First-principles data

- Ir2AsO5 [Pnma, orthorhombic]: r²SCAN energy of formation -0.89 eV per atom
- SmScS2 [R-3m, rhombohedral]: the free ion's multiplets free f ion's effective moment at 300 K 1.6 μB
- Cu5FeRh6O13 [P-6m2, hexagonal]: r²SCAN+U computed band gap 0.70 eV
- Sr3NiO5 [P21/m]: r²SCAN+U volume 14.0 Å³ per atom
- AlMoO4F [C2/c]: HSE net moment 0.00 μB per atom
- KBaBi2MnFe3O10 [Imm2, orthorhombic]: r²SCAN computed least direct gap 0.54 eV
- Hf2WO7 [P21]: r²SCAN+rVV10 net moment 0.00 μB per atom
- Co3RhSi2 [P-62m]: r²SCAN energy of formation -0.39 eV per atom
- Sc3O4 [Fd-3m]: r²SCAN (remark: the magnetic order is undecided) largest atomic moment 0.09 μB, magnetisation 0.06 T, size of the spin polarisation at Fermi level 24 %, lead of parallel spins over the best other order 2 meV per magnetic atom
- BaSnRuO5 [Pmma]: r²SCAN energy of formation -1.86 eV per atom
- rocksalt ScSb: r²SCAN+rVV10 net moment 0.00 μB per atom
- MnRh3Sb4 [C2/m, monoclinic]: r²SCAN+rVV10 volume 19.5 Å³ per atom
- Ga2SnVO4 [P1, triclinic]: r²SCAN+U+rVV10 volume 13.3 Å³ per atom
- YBiIrO5 [C2/m, monoclinic]: r²SCAN+rVV10 volume 13.6 Å³ per atom
- BaMnNi3ZnGaGeAs [P4/nmm, tetragonal]: r²SCAN volume 17.2 Å³ per atom
- AlZr2Se6 [P-1]: r²SCAN+rVV10 volume 25.2 Å³ per atom